DFT results

the aqueous oxidation of the Ge-Ge bond of Ge(SiH3)2(OH)-GeH3 (a cluster model of SiGe) by peracetic acid (oxidation in a single elementary step, 1 molar etchant, 3 more waters included explicitly) was studied in PBE0-D3(BJ)/SMD//B3LYP-D4 (remark: this method missed its lab check), where its relative Gibbs energy of the pre-reactive complex (25 °C, separated reactants as zero) equals 14.1 kJ/mol, its Gibbs energy of the transition state relative to the separated reactants (3 Ge-O bonds form, Ge-Ge breaks and O-O breaks, 25 °C) equals 115.5 kJ/mol and its relative Gibbs energy of the post-reaction complex (25 °C, separated reactants as zero) equals -332.8 kJ/mol.

Within LDA on r²SCAN+rVV10 geometries, Y_Al at the 180° domain wall parallel to (21-30) in hexagonal wurtzite AlN (IDB*-type domain wall, kink period 2½ cells, stepping by propagation of existing kinks, biaxially strained +2% normal to the polar direction, charge 0, one defect for every 82 Å² of wall) (remark: not checked against measurements) is found to have an E_b to the domain wall (positive if attractive) of 0.164 eV and an absolute difference in defect energy between the two domains of 0.001 eV.

Within LDA, polar orthorhombic (Pca21) ZrO2 with Gd on 12.5% of the cation sites and Nb on 12.5% of the cation sites (stress-free, one quasi-random Zr24Gd4Nb4O64 cell, single domain, axis 1 the long one and 3 along the polarization as counted from fluorite) (remark: not checked against measurements) is found to have a piezoelectric coefficient e33 of -2.25 C m⁻², a piezoelectric coefficient e31 of -1.59 C m⁻², a piezoelectric coefficient e32 of -1.90 C m⁻², a piezoelectric coefficient e15 of -0.22 C m⁻² and a piezoelectric coefficient e24 of 0.91 C m⁻².

A Nb atom occupying an In lattice site in rhombohedral ZnInGaO4 (indium gallium zinc oxide) in R3m (modeled as ordered, q = +2 defects at 1E20/cm³, no phonon scattering by electrons or holes) was studied in HSE06 (partly with r²SCAN force constants) + T-matrix and Boltzmann transport (remark: the same calculation in r2SCAN missed its lab check on dopants that give free carriers; the defect's scattering is probably a little low; the change in the bonds probably reaches beyond the atoms calculated; the real, disordered material conducts heat much less well), where its κ_L (⊥ c, 300 K) equals 22.1 W/m·K and its lattice contribution to the thermal conductivity in the c direction at room temperature equals 16.4 W/m·K.

Within rev-vdW-DF2, ring-opening reaction of cyclo[C(CH2CH3)(O)CHCCHCHCH]* to adsorbed CH3CH2C(O)CHCCHCHCH over Ru(0001) (remark: not checked against measurements) is found to have an energy of reaction with all species adsorbed separately of -0.66 eV.

Within harmonic transition-state theory on optB88-vdW//rev-vdW-DF2, the reaction CNH2* → NH2* + C* on W(110) (remark: the same calculation in rev-vdW-DF2 missed its lab check on barriers) is found to have a log₁₀ of the forward rate constant k_f (s⁻¹) at 200 °C of 4.4, a log₁₀ of the forward rate constant k_f (s⁻¹) at 300 °C of 6.0, a log₁₀ of the forward rate constant k_f (s⁻¹) at 400 °C of 7.2 and a log10 of the site-normalized backward rate constant in s⁻¹ at unit coverages, 300 °C of -1.7.

Within HSE06-D3(BJ)//r²SCAN+rVV10, the reaction O-H* + SiMe3Cl → O-SiMe2Cl* + CH4 (first ligand exchange) on α-cristobalite SiO2(101) with 4.9 single Si-OH groups per nm² (1.63 nm² supercell) (remark: not checked against measurements) is found to have an E_ads before reaction (negative = bound) of -0.61 eV and a best-site reaction energy including product desorption, from separated reactants to separated products (best of the sites found) of -1.69 eV.

Within r2SCAN, an O atom (bonded to 1 Ga and 2 Zn; to 1 In, 1 Ga and 2 Zn without the defect; 3.62 Å from the defect) at an O vacancy (charge +2; the missing O was bonded to 2 In and 1 Ga; nearest metals In at 2.2 Å, Ga at 2.7 Å, Zn at 2.7 Å, In at 2.7 Å and Zn at 3.0 Å) in amorphous In-Ga-Zn oxide (In:Ga:Zn = 2:1:1) (remark: not checked against measurements; a learned potential made the glass; without the cell's charged background, about 0.2 eV higher per unit of positive charge; with the core hole its sign may differ) is found to have an initial-state contribution to the O 1s binding energy shift from the average over O atoms in the defect-free film of -0.05 eV and an initial-state contribution to the O 1s binding energy shift, referenced to the same atom with no defect present of -0.01 eV.

4H-SiC (P63mc) with In on 2.08% of the Si sites (1.0×10²¹ cm⁻³) (periodic array of neutral dopants, site beside 4 C (hexagonal), at the undoped r2SCAN lattice, site symmetry 3m, no spin-orbit coupling) was studied in r2SCAN (remark: not checked against measurements; another form is close in energy, and other methods may prefer it), where its doping-induced valence band edge shift (aligned at the host cores) equals 0.117 eV, its VBM spectral weight equals 77 %, its In character of the VBM equals 5.6 %, its ΔE_CBM (doped minus undoped, host cores aligned) equals 0.080 eV, its remaining spectral weight at the bottom of the conduction band equals 97 % and its In contribution to the conduction band minimum equals 1.1 %.

Ta in an interstitial position in Si (silicon) (charge +1, spin 1, about C3v symmetry, nucleus: Ta with 10 Si at 2.44 to 2.81 Å, part of the defect and with the most spin) was studied in PBEsol on HSE06 geometries (remark: transition-metal guests' couplings missed their lab check; the ground state is unsure; sensitive to the k-mesh; the orbital term is left out, and may be large; the isotropic part lacks core polarization), where its anisotropic hf constant b(¹⁸¹Ta) (defined by A∥ = a + 2b) equals -7.01 MHz.

the gas-phase dissociative electron attachment e⁻ + WOF4(AsH3) → WOF4⁻ + AsH3 was studied in B2GP-PLYP-D3(BJ)//ωB97X-D3(BJ) (remark: not checked against measurements), where its minimum energy thermochemically required for the reaction at 0 K equals -1.80 eV.

Ti on Co's site next to a vacancy of Co in fluorite-type CoSi2 in Fm-3m (in the lowest form on its migration path) was studied in RPBE (remark: not checked against measurements), where its Ω_rel equals 4.0 Å3.